Calculated properties

Co2CuMnN in P4/mmm; LDA; electronic density of states near the Fermi level (within about 0.2 eV): 1.035 states/eV per atom; spin polarization near the Fermi level: -13.92 %; largest on-site spin moment: 2.625 μ_B
Cu4SSi2Te5 in Cm; r2SCAN; electronic density of states near the Fermi level (within about 0.4 eV): 0.246 states/eV per atom; highest Gamma-point phonon wavenumber of the calculated cell: 362.1 cm^-1; mixing energy relative to Cu2SiS3 and Cu2SiTe3 in the Imm2 structure: 47.54 meV atom⁻¹
Al6Co3NiTi2 in I4mm, pressure: 6 GPa; r2SCAN; lowest zone-centre optic mode frequency (negative when imaginary): 164.3 cm^-1
As3GaIn5PSb2 in P1, (010) in-plane biaxial strain of -2.4%; r2SCAN; lowest zone-centre optic mode frequency (negative when imaginary): 40.27 cm^-1
In2Sc2TiZr in P-3m1; HISS; calculated band-gap energy: 0.00 eV
Mn3Fe in Pm-3m; mBEEF; cell volume per atom: 10.0 Å³ per atom
HfS5Se3Sn3 in R3m; HSE12s; calculated E_g^dir: 1.132 eV
CuGaO6W2 in R3, (0001) in-plane biaxial strain of -0.8%; rev-vdW-DF2; calculated band-gap energy: 0.00 eV